Crystal & Symmetry & Functional & Cell volume per atom [A^3/atom] \\
\hline
cubic AgPdYCa & F$\bar{4}$3m, #216 & MACE-MPA-0 (machine-learned potential) & 23.1 \\
hexagonal SnGe & P$\bar{6}$m2, #187 & PBEsol & 28.6 \\